Calculated properties

W2C [P-31m], O interstitial migration, transport along [001], the axis of lowest mobility
functional: r2SCAN + harmonic transition-state theory
remark: not checked against measurements; most of the impurity would be trapped at vacancies, so a measured diffusivity would be lower
log10 of the diffusivity in m²/s (100 °C): -33.9
log10 of the diffusivity in m²/s (400 °C): -21.7
log10 of the diffusivity in m²/s (800 °C): -16.1
activation energy of diffusion (Arrhenius slope at 400 °C): 2.02 eV
log10 of the diffusion prefactor D0 in m²/s (400 °C): -6.6

TaN [P-62m], He interstitial migration, along the [001] axis of maximum diffusivity
functional: r2SCAN+rVV10 + harmonic transition-state theory on rescaled r2SCAN geometries and vibrations
remark: not checked against measurements; most of the impurity would be trapped at vacancies, so a measured diffusivity would be lower
log10 of the diffusivity in m²/s (100 °C): -9.1
log10 of the diffusivity in m²/s (400 °C): -8.1
log10 of the diffusivity in m²/s (800 °C): -7.6
activation energy of diffusion (Arrhenius slope at 400 °C): 0.17 eV
log10 of the diffusion prefactor D0 in m²/s (400 °C): -6.8

Ti2N [P42/mnm], I interstitial migration, in the (001) plane, where transport is slowest
functional: r2SCAN + harmonic transition-state theory
remark: not checked against measurements; the lowest interstitial has a host atom off its site, which may take a high barrier to reach; in the undisturbed crystal it would dissolve less, bind to vacancies more strongly and perhaps move faster; the small cell strains the interstitial, raising its energy; the small cell strains the saddle, raising its energy; one saddle of the network is mostly a move of host atoms, with an assumed prefactor; most of the impurity would be trapped at vacancies, so a measured diffusivity would be lower; reaching this path from the most stable site may cost more
log10 of the diffusivity in m²/s (100 °C): -34.9
log10 of the diffusivity in m²/s (400 °C): -22.3
log10 of the diffusivity in m²/s (800 °C): -16.5
activation energy of diffusion (Arrhenius slope at 400 °C): 2.08 eV
log10 of the diffusion prefactor D0 in m²/s (400 °C): -6.7

ScAl [Pm-3m], Ar migration by the interstitial mechanism
functional: PBEsol + harmonic transition-state theory on rescaled r2SCAN geometries and vibrations
remark: not checked against measurements; the whole cell distorts at a saddle, so it may depend much on the cell's size; most of the impurity would be trapped at vacancies, so a measured diffusivity would be lower
log10 of the diffusivity in m²/s (100 °C): -16.2
log10 of the diffusivity in m²/s (400 °C): -11.6
log10 of the diffusivity in m²/s (800 °C): -9.5
activation energy of diffusion (Arrhenius slope at 400 °C): 0.75 eV
log10 of the diffusion prefactor D0 in m²/s (400 °C): -6.0

Pd2Si [P-62m], Cl interstitial migration, kick-out of Pd by Cl en route, slow direction, weak anisotropy
functional: r2SCAN+rVV10 + harmonic transition-state theory on rescaled r2SCAN geometries and vibrations
remark: not checked against measurements; the whole cell distorts at a saddle, so it may depend much on the cell's size; the small cell strains the saddle, raising its energy; the barrier within one plane is at rougher settings; one hop wasn't confirmed by a DFT saddle, so a barrier may be higher; a lower path may have been missed
log10 of the diffusivity in m²/s (100 °C): -37.2
log10 of the diffusivity in m²/s (400 °C): -23.5
log10 of the diffusivity in m²/s (800 °C): -17.2
activation energy of diffusion (Arrhenius slope at 400 °C): 2.24 eV
log10 of the diffusion prefactor D0 in m²/s (400 °C): -6.7

HfN [Fm-3m], He interstitial migration
functional: PBEsol + harmonic transition-state theory on rescaled r2SCAN geometries and vibrations
remark: not checked against measurements; most of the impurity would be trapped at vacancies, so a measured diffusivity would be lower
log10 of the diffusivity in m²/s (100 °C): -21.1
log10 of the diffusivity in m²/s (400 °C): -14.5
log10 of the diffusivity in m²/s (800 °C): -11.4
activation energy of diffusion (Arrhenius slope at 400 °C): 1.11 eV
log10 of the diffusion prefactor D0 in m²/s (400 °C): -6.2

TaB2 [P6/mmm], O migration by the interstitial mechanism, in the fastest direction, within the (001) plane
functional: r2SCAN+rVV10 + harmonic transition-state theory on rescaled r2SCAN geometries and vibrations
remark: not checked against measurements; the real crystal is probably full of vacancies, unlike this ideal one; a lower path may have been missed; most of the impurity would be trapped at vacancies, so a measured diffusivity would be lower
log10 of the diffusivity in m²/s (100 °C): -18.8
log10 of the diffusivity in m²/s (400 °C): -13.5
log10 of the diffusivity in m²/s (800 °C): -11.0
activation energy of diffusion (Arrhenius slope at 400 °C): 0.89 eV
log10 of the diffusion prefactor D0 in m²/s (400 °C): -6.9

Ta [Im-3m], B interstitial migration
functional: r2SCAN + harmonic transition-state theory
remark: this method missed its lab check on diffusivities
log10 of the diffusivity in m²/s (100 °C): -20.2
log10 of the diffusivity in m²/s (400 °C): -14.1
log10 of the diffusivity in m²/s (800 °C): -11.3
activation energy of diffusion (Arrhenius slope at 400 °C): 1.01 eV
log10 of the diffusion prefactor D0 in m²/s (400 °C): -6.5

Ta2N [P-31m], He interstitial migration, along the fastest diffusion direction, in the (001) plane
functional: PBEsol + harmonic transition-state theory on rescaled r2SCAN geometries and vibrations
remark: not checked against measurements; most of the impurity would be trapped at vacancies, so a measured diffusivity would be lower; reaching this path from the most stable site may cost more
log10 of the diffusivity in m²/s (100 °C): -10.0
log10 of the diffusivity in m²/s (400 °C): -8.6
log10 of the diffusivity in m²/s (800 °C): -7.9
activation energy of diffusion (Arrhenius slope at 400 °C): 0.23 eV
log10 of the diffusion prefactor D0 in m²/s (400 °C): -6.9

one oxygen atom introduced into the amorphous TaC structure, mean across supercells, quantum tunneling not included
functional: r2SCAN + harmonic transition-state theory
remark: not checked against measurements; the glass itself settled at a site, which makes this unsure; a most stable site has a host atom moved to another place, and a lower one may have been missed; a site's energy may be too low, if the glass itself settled; for H in metallic glasses such barriers are mostly above the measured ones; a learned potential made the glass; may be off by several orders of magnitude
log10 of the diffusivity in m²/s (25 °C): -66.5
log10 of the diffusivity in m²/s (100 °C): -54.5
log10 of the diffusivity in m²/s (400 °C): -33.2